{"formula": "indium zinc oxide (amorphous, 1 In per 1 Zn)", "case": "H atom (neighbours Zn at 1.66 Å (which has 3 O), Zn at 1.81 Å (3 O); nearest O at 2.36 and 2.55 Å) at an O vacancy with one H 2.2 Å away (charge -1; as H on metal; the missing O was bonded to 2 In and 1 Zn; the metals nearest to the vacant site are Zn at 1.7 Å, In at 1.7 Å, In at 1.9 Å, Zn at 3.1 Å and Zn at 3.5 Å)", "xc": "HSE06 on r2SCAN geometries", "remark": "such values missed their lab check, which had only other elements; a learned potential made the glass; it may ionize in a larger cell; metals trap two of the electrons, and in HSE06 such forms are almost never as stable as charge +1", "nuclear quadrupole coupling constant C_Q of ²H [MHz]": 0.072, "EFG asymmetry parameter η": 0.11}